| formula | system | theory | remark | result |
|---|---|---|---|---|
| tetragonal (P42/nmc) Hf0.5Zr0.5O2 | clamped to the polar phase's (001) plane at 0% biaxial strain, in its own lowest orientation, one quasi-random Hf16Zr16O64 cell | r²SCAN+rVV10 | - | effective coordination number of Hf 6.4; mean bond length of Hf 2.133 Å; effective coordination number of Zr 6.5; mean bond length of Zr 2.147 Å; effective coordination number of O 3.2; mean bond length of O 2.140 Å |
| tetragonal (P42/nmc) HfO2 | clamped to the polar phase's (101) plane at -2% biaxial strain, in its own lowest orientation | r²SCAN+rVV10 | - | effective coordination number of Hf 6.6; mean bond length of Hf 2.124 Å; effective coordination number of O 3.3; mean bond length of O 2.124 Å |
| polar orthorhombic (Pca21) Hf0.25Zr0.75O2 | zero external stress, random alloy modelled by one Zr24Hf8O64 SQS | r²SCAN+rVV10 | - | effective coordination number of Hf 6.8; mean bond length of Hf 2.134 Å; effective coordination number of Zr 6.8; mean bond length of Zr 2.146 Å; effective coordination number of O 3.4; mean bond length of O 2.142 Å |
| monoclinic (P21/c) HfO2 with N on 3.12% of the anion sites and compensating vacancies on 1.56% of the O sites | clamped to the polar phase's (111) plane at 0% biaxial strain, in its own lowest orientation, Hf32O61N2 cell | r²SCAN+rVV10 | the monoclinic phase is strongly distorted | effective coordination number of Hf 6.2; mean bond length of Hf 2.116 Å; effective coordination number of N 3.7; mean bond length of N 2.132 Å; effective coordination number of O 3.2; mean bond length of O 2.118 Å |
| defective monoclinic HfO2 (P21/c) containing non-charge-compensated O vacancies, 3.12% of O sites | coherent with the polar phase's (001) plane at -2% biaxial strain, in its own energetically preferred orientation, Hf32O62 simulation cell | r²SCAN+rVV10 | - | effective coordination number of Hf 6.5; mean bond length of Hf 2.106 Å; effective coordination number of O 3.4; mean bond length of O 2.106 Å |
| defective monoclinic Hf0.5Zr0.5O2 (P21/c) containing non-charge-compensated O vacancies, 1.56% of O sites | film constrained in plane to the (111) net of the polar phase, biaxially strained by +2%, own lowest-energy orientation, alloy modeled by one Hf16Zr16O63 SQS | r²SCAN+rVV10 | - | effective coordination number of Hf 6.7; mean bond length of Hf 2.127 Å; effective coordination number of Zr 6.5; mean bond length of Zr 2.136 Å; effective coordination number of O 3.4; mean bond length of O 2.128 Å |
| layered Ruddlesden-Popper perovskite Ba2HfO4 | (001) epitaxial film at a biaxial misfit strain of +2%, I4/mmm phase | r²SCAN+rVV10 | not checked against measurements; functionals give different space groups | effective coordination number of Hf 6; largest displacement of Hf from its ideal site 0.00 Å; largest displacement of O from its ideal site 0.03 Å |
| perovskite SrHfO3 with 1 Sr substituting for Hf and 1 O vacancy per 8 formula units | most stable configuration found, fully relaxed cell, P1 symmetry | r²SCAN+rVV10 | not checked against measurements | effective coordination number of Hf 5.7; largest displacement of Hf from its ideal site 0.22 Å; largest displacement of O from its ideal site 0.70 Å |
| perovskite BaTiO3 with 2 Hf for Ti in 8 formula units | one quasi-random cell, stress-free, space group Cm | r²SCAN+rVV10 | not checked against measurements | effective coordination number of Hf 6; largest displacement of Hf from its ideal site 0.05 Å; mean bond length of Ti 1.937 Å; shortest bond of Ti 1.830 Å; effective coordination number of Ti 4.9; largest displacement of Ti from its ideal site 0.21 Å |
| Ruddlesden-Popper-type Sr2TiO4 with hafnium substituting for 1 of the titanium atoms in 4 formula units | fully optimized at 0 GPa, P4/m space group | r²SCAN+rVV10 | not checked against measurements | effective coordination number of Hf 6; largest displacement of Hf from its ideal site 0.00 Å; mean bond length of Ti 1.957 Å; shortest bond of Ti 1.919 Å; effective coordination number of Ti 6; largest displacement of Ti from its ideal site 0.00 Å |